DFT results

Within GW (G0W0@r²SCAN), a neutral vacant indium site (site 1 of 2) in NaScIn$_{2}$Cl$_{6}$ (R3, No. 146) (30 atoms/cell) is found to have a computed largest spacing between adjacent energy levels near the Fermi level of 2.488 eV and a computed E$_{gap}$ (HOMO-LUMO) of 1.858 eV.